Simulation summary

## am-Ga2O3, O atom (bonded to 3 Ga; 2.38 Å from the defect) at an O vacancy (charge 0; the missing O was bonded to 4 Ga; nearest metals Ga at 1.2 Å, Ga at 1.7 Å, Ga at 2.2 Å, Ga at 2.5 Å and Ga at 3.5 Å)
r²SCAN results
remark: such values missed their lab check; a learned potential made the glass; the sign means little, as η is near 1
quadrupole coupling C_Q of ¹⁷O: 5.48 MHz
field-gradient asymmetry η: 0.94

## amorphous Ga-Zn mixed oxide with a molar Ga-to-Zn ratio of 1:1, O atom (bonded to 2 Ga and 1 Zn; 3.49 Å from the defect) at interstitial H (charge +1; as a hydroxyl; nearest metals Ga at 2.4 Å, Ga at 2.5 Å, Zn at 2.8 Å, Zn at 2.8 Å and Ga at 3.0 Å)
LAK on r2SCAN geometries results
remark: such values missed their lab check; a learned potential made the glass
quadrupole coupling C_Q of ¹⁷O: 5.14 MHz